First-principles data

Formula & System & Theory & Remark & Result \\
\hline
single gas-phase pair of neutral Cr and Se atoms & zero of energy at infinitely separated atoms, lowest electronic state obtained & scalar-relativistic r²SCAN & not checked against measurements & potential energy of interaction with the atoms 1.2 Å apart 43.63 eV; potential energy of interaction with the atoms 1.3 Å apart 27.60 eV; potential energy of interaction with the atoms 1.4 Å apart 16.72 eV; potential energy of interaction with the atoms 1.5 Å apart 9.468 eV; potential energy of interaction with the atoms 1.6 Å apart 4.658 eV; potential energy of interaction with the atoms 1.8 Å apart -0.500 eV \\
the gas-phase reaction PH2Et → PH3 + C2H4 & - & transition-state theory on CCSD(T)//PBE0-D3(BJ) & not checked against measurements & log10 of the high-pressure-limit unimolecular rate constant k∞ in s⁻¹ at 200 °C -18.9; log10 of the high-pressure-limit unimolecular rate constant k∞ in s⁻¹ at 300 °C -13.2; log10 of the high-pressure-limit unimolecular rate constant k∞ in s⁻¹ at 400 °C -9.2 \\
BBrI$_2$ → BI$_2$ + Br (gas phase) & - & B2GP-PLYP-D3(BJ)//ωB97X-D3(BJ) & not checked against measurements & bond dissociation energy D_0 4.13 eV \\
hydrogen interstitial defect in amorphous In-Ga-Zn oxide of metal composition In:Ga:Zn = 5:1:6 & 162-atom supercell, sample 4, E$_F$ at the CBM, referenced to ½H$_2$ & r2SCAN & a learned potential made the glass; the activation energy is too high, to judge by measurements & formation energy of the most stable site plus percolation barrier for migration, charge +1 -0.13 eV \\
cyclo[C(CHCH)CHCHCHCHCH]_ad + O_ad → cyclo[C(CHC)CHCHCHCHCH]_ad + OH_ad on the (111) surface of Mo & - & r²SCAN+rVV10//rev-vdW-DF2 & the same calculation in rev-vdW-DF2 missed its lab check & energy barrier measured from the isolated adsorbed reactants 0.68 eV \\
SiO2 on Si(001) (model 4) & Si atom (bonded to 4 O at 1.60 to 1.63 Å; 3.0 Å from the defect's centre; 5.7 Å into the amorphous SiO2 from the interface) at a Si dangling bond (backed by three O) (charge 0; spin moment 1 μB; 3.3 Å into the amorphous SiO2 from the interface) in a stack & r²SCAN ΔSCF on HSE06 geometries & atoms' shifts narrowly missed their lab check; one small model of the interface; the mean of any spin-split line; the frozen core made Si's shifts 12% too large in test molecules; includes this model's interface dipole & silicon 2p core-electron binding energy relative to its average inside the Si with the defect absent 3.89 eV \\
Si$_{0.5}$Ge$_{0.5}$(100)-(2×1) with the single dangling bond of every dimer atom passivated by H & band of the Ge-H stretch of GeH bonded to two Ge and Si (one mode per cell), 1.2 nm² surface cell & PBEsol & not checked against measurements; one random arrangement of the alloy; rough, from few k-points & infrared band strength per cell, summed over the two in-plane axes 58 km/mol \\
free-standing β-Ga$_2$O$_3$ (001) slab (C2/m phase) with 4 cation layers & indexing cell: 12.2 × 3.0 × 5.8 Å, adsorbates: none & r²SCAN+rVV10 & not checked against measurements; it may have no barrier to the lower form; only metastable & mean M–(μ_2-O) bond distance on the face with the higher vacuum energy level 1.76 Å; mean QTAIM charge of O coordinated by 2 cations at the surface with the higher vacuum level -1.22 e; mean M–(μ_3-O) bond distance on the face with the higher vacuum energy level 1.94 Å; mean QTAIM charge of O coordinated by 3 cations at the surface with the higher vacuum level -1.25 e; mean M–(μ_4-O) bond distance on the face with the higher vacuum energy level 2.06 Å; mean QTAIM charge of O coordinated by 4 cations at the surface with the higher vacuum level -1.30 e \\